Simulation summary

[HSE06] titanium dioxide in Fd-3m: lowest zone-center optical phonon frequency (negative if imaginary) = -121.5 cm^-1
[PBEsol] CrB-type niobium monoboride in Cmcm, (010) biaxial strain, ε_∥ = +4.5%, ε_⊥ = 0: lowest zone-center optical phonon frequency (negative if imaginary) = 188.0 cm^-1
[HSE06] Br4Cu2KLi in I222: lowest zone-center optical phonon frequency (negative if imaginary) = 32.18 cm^-1
[PET-OMAD-S (machine-learned potential)] GeLa3 in I4/mmm: lowest zone-center optical phonon frequency (negative if imaginary) = 36.78 cm^-1